| Compound | Method | Work of separation [J/m²] | Shortest distance across [Å] | Interface dipole [eV] |
|---|---|---|---|---|
| digallium pentatelluride (100) (I4/m)/CaMg2Sb2(0001) (P-3m1) junction | r2SCAN+rVV10 | 0.35 | 2.89 | 0.54 |
| bismuth phosphate (0001) (P3121)/boron nitride (0001) (P63/mmc) junction | r2SCAN+rVV10 | 0.27 | 2.72 | 0.17 |